Mg₅ZnS₆ (C2/m), [100] axis strained uniaxially by -1% by SevenNet-0 (machine-learned potential) → energy relative to the unstrained cell 0.570 meV/atom, uniaxial stress, positive in tension -1.035 GPa
Ti₂PtNiSi₄ (Pm), +1% biaxial strain parallel to (001) by PET-OMat-S (machine-learned potential) → energy relative to the unstrained cell 1.665 meV/atom, mean in-plane stress, positive in tension 1.799 GPa
ordered Sn₀.₂₅Ge₀.₇₅ (P3̄m1), +3% biaxial strain parallel to (0001) by PBEsol → energy relative to the unstrained cell 18.70 meV/atom, mean in-plane stress, positive in tension 3.667 GPa
Ni3Pb2S2 (R-3m), +1.5% biaxial strain in the (0001) plane by r²SCAN → energy relative to the unstrained cell 2.357 meV/atom, mean in-plane stress, positive in tension 1.508 GPa
W₈SiCN₆ (Fmm2), [100] axis strained uniaxially by -1% by PET-MAD-S 1.6 (machine-learned potential) → energy relative to the unstrained cell 1.443 meV/atom, uniaxial stress, positive in tension -4.222 GPa
Na₂SeO₄ (sodium selenate) (Fddd), uniaxial strain ∥ [001]: +2.4%, transverse dimensions constant by PBE → energy relative to the unstrained cell 1.919 meV/atom, uniaxial stress, positive in tension 1.889 GPa
SnPbSeTe (P4/mmm), [001] axis strained uniaxially by +3% by LDA → energy relative to the unstrained cell 10.34 meV/atom, uniaxial stress, positive in tension 3.586 GPa
ordered Zr₀.₅Ti₀.₅O₂ (I4₁/amd), +0.5% biaxial strain parallel to (100) by MACE-MPA-0+D3(BJ) (machine-learned potential) → energy relative to the unstrained cell 0.775 meV/atom, mean in-plane stress, positive in tension 1.959 GPa
high quartz (silica), (0001)-plane biaxial strain: -3%, cell clamped out of plane by PET-OMat-S (machine-learned potential) → energy relative to the unstrained cell 22.26 meV/atom, mean in-plane stress, positive in tension -8.768 GPa
ordered W₀.₅Mo₀.₅N (P3m1), -1% biaxial strain parallel to (0001) by SevenNet-0 (machine-learned potential) → energy relative to the unstrained cell 4.403 meV/atom, mean in-plane stress, positive in tension -7.037 GPa
ordered MoS₀.₇₅Te₁.₂₅ (Pm), -1.5% biaxial strain parallel to (001) by PET-OMAD-S+D3(BJ) (machine-learned potential) → energy relative to the unstrained cell 5.719 meV/atom, mean in-plane stress, positive in tension -3.009 GPa
SnGeSi4N8 (Pm), +2.4% biaxial strain in the (001) plane, other dimensions held by PBE (remark: doubtful) → energy relative to the unstrained cell 16.69 meV/atom
TiW2NbO8 (Pmmm), +3% uniaxial strain along [010], other dimensions held by MACE-MPA-0 (machine-learned potential) (remark: doubtful: it relaxed to a cell whose proportions differ from the given one's by over 8%) → energy relative to the unstrained cell 10.70 meV/atom, uniaxial stress, positive in tension 9.356 GPa
Fe3NiO4 (Pmmm), +2% biaxial strain in the (001) plane by PET-OMat-S (machine-learned potential) → energy relative to the unstrained cell 4.712 meV/atom, mean in-plane stress, positive in tension 3.555 GPa
ordered Cd₀.₅Zn₀.₅Te (R3m), strained +1.12% in shear between [11̄00] and [112̄0] by bond-order (force field) → energy relative to the unstrained cell 0.274 meV/atom, shear stress 0.244 GPa
Ba₂TiSnO₆ (P4/mmm), +1% biaxial strain parallel to (001) by PET-OMAD-S (machine-learned potential) → energy relative to the unstrained cell 2.537 meV/atom, mean in-plane stress, positive in tension 2.998 GPa
ordered Ba₀.₅Ca₀.₅TiO₃ (P4/mmm), uniaxial strain ∥ [110]: +1.6%, transverse dimensions constant by CHGNet 0.3.0 (machine-learned potential) → energy relative to the unstrained cell 2.750 meV/atom, uniaxial stress, positive in tension 4.293 GPa
beta-TaNO (P21/c), -3.6% uniaxial strain along [001], other dimensions held by PBE → energy relative to the unstrained cell 21.57 meV/atom, uniaxial stress, positive in tension -17.63 GPa
BiSbSe₂Te (C2/m), uniaxial strain ∥ [001]: -3%, transverse dimensions constant by PET-OMAD-S+D3(BJ) (machine-learned potential) → energy relative to the unstrained cell 6.631 meV/atom, uniaxial stress, positive in tension -2.693 GPa
MnCo (R3̄m), [112̄0] axis strained uniaxially by +2% by MACE-MPA-0 (machine-learned potential) → energy relative to the unstrained cell 3.084 meV/atom, uniaxial stress, positive in tension 4.369 GPa
ordered InP₀.₂Sb₀.₈ (R3m), uniaxial strain ∥ [0001]: -2.25%, transverse dimensions constant by PBE → energy relative to the unstrained cell 4.336 meV/atom, uniaxial stress, positive in tension -1.796 GPa
TiSiN₂O (P2₁), +3% biaxial strain parallel to (001) by PET-OMat-S (machine-learned potential) → energy relative to the unstrained cell 12.46 meV/atom, mean in-plane stress, positive in tension 4.763 GPa
Si₂GeO₆ (C222), (100)-plane biaxial strain: +2%, cell clamped out of plane by PBEsol → energy relative to the unstrained cell 8.943 meV/atom, mean in-plane stress, positive in tension 4.907 GPa
C (Fd-3m), -1.5% uniaxial strain along [110] by r2SCAN+D3(BJ) → energy relative to the unstrained cell 4.896 meV/atom, uniaxial stress, positive in tension -18.92 GPa
PtNiGeSi (Pmc21), +0.5% biaxial strain in the (001) plane by PET-OMat-S (machine-learned potential) → energy relative to the unstrained cell 0.365 meV/atom, mean in-plane stress, positive in tension 0.780 GPa
Al2O3 (Pna21), -2.4% biaxial strain in the (010) plane by PET-OMat-S (machine-learned potential) → energy relative to the unstrained cell 12.82 meV/atom, mean in-plane stress, positive in tension -9.373 GPa
Al₂InGa₃Sb₆ (P31m), -1.2% biaxial strain parallel to (0001) by MACE-MPA-0 (machine-learned potential) → energy relative to the unstrained cell 2.956 meV/atom, mean in-plane stress, positive in tension -1.300 GPa
ordered Mg₀.₆Cd₀.₄O (I4/mmm), -1.2% biaxial strain parallel to (100) by PBEsol → energy relative to the unstrained cell 3.047 meV/atom, mean in-plane stress, positive in tension -3.471 GPa
3R-silver indium oxide, (0001)-plane biaxial strain: +1%, cell clamped out of plane by PBEsol → energy relative to the unstrained cell 2.009 meV/atom, mean in-plane stress, positive in tension 2.361 GPa
Pb₂FeNbO₆ (P4/mmm), strained +1.5% in shear between [001] and [100] by PET-OMat-S (machine-learned potential) → energy relative to the unstrained cell 0.490 meV/atom, shear stress 0.867 GPa
stannite-type CZTS, [001] axis strained uniaxially by -0.8% by LDA → energy relative to the unstrained cell 0.214 meV/atom, uniaxial stress, positive in tension -0.455 GPa
ordered InP₀.₇₅As₀.₂₅ (Cm), (001)-plane biaxial strain: +1.5%, cell clamped out of plane by GFN1-xTB (tight binding) → energy relative to the unstrained cell 5.165 meV/atom, mean in-plane stress, positive in tension 1.988 GPa